Computed values

Crystal	Space group	System	Method	Remark	Surface energy σ [J/m²]
Al₁₆Co₇Ti₆(211) slab	Fm-3m, cubic	-	r²SCAN	-	2.14
Mg2Pd3Au	Cmmm	(100) surface	r²SCAN	-	1.39
Ag2GeO3	P212121	(010) surface	r²SCAN	-	0.77
CdCu₂GeTe₃S(10-1) slab	Cm, monoclinic	-	r²SCAN	may be polar	0.41
Sr2VN3	C2/c	(010) surface	r²SCAN	-	0.72
FeRh6B3	Cm	(20-1) surface	r²SCAN	-	2.19
tin selenohypodiphosphate (Sn₂P₂Se₆)	P2₁/c, monoclinic	(021)-oriented surface	r²SCAN+rVV10	-	0.27
Ga₂CaTe₄(100) slab	I422, tetragonal	-	r²SCAN+rVV10	-	0.31
Ta₄TiB₆(151) slab	Cmmm, orthorhombic	-	r²SCAN	-	3.46
monoclinic scandium oxyfluoride(111) slab	-	-	r²SCAN	-	0.95
ZnCu₂SiTeSe₃(011) slab	P1, triclinic	-	r²SCAN	-	0.39
Ag5Sn3	Cmcm	(110) surface	r²SCAN	-	0.55
ThBa₂S₄(111) slab	Pbam, orthorhombic	-	r²SCAN+rVV10	-	0.71
MnTi₂B₂(301) slab	P4/mbm, tetragonal	treated as non-magnetic	r²SCAN	-	3.35
Bi₃Ga₃Y₁₀(0001) slab	P-62m, hexagonal	-	r²SCAN	-	0.86
Ti₂Si(312) slab	I4/mcm, tetragonal	-	PBEsol	-	2.43